DFT results

| Crystal | Space group | Case | Theory | Surface energy per unit area [J/m²] |
|---|---|---|---|---|
| BaAl4 (100) | I4/mmm | film thickness 11.3 Å | DFT-PBEsol | 0.89 |